Calculated properties

| formula | symmetry | method | Re(ε) at 633 nm | imaginary permittivity ε″ at 633 nm |
|---|---|---|---|---|
| MoTi | Amm2, orthorhombic | r2SCAN meta-GGA | -3.9 | 24 |